Computed values

ditantalum carbide in P-3m1, N trapped at a vacancy of C, N coordinated by 6 Ta
functional: r2SCAN+rVV10 on rescaled r2SCAN geometries
remark: not checked against measurements
ZPE-uncorrected E_bind(N_i–vacancy) with attraction taken as positive: 3.22 eV
N–vacancy binding energy (relative to interstitial N, positive for attraction, with r2SCAN ZPE correction): 3.23 eV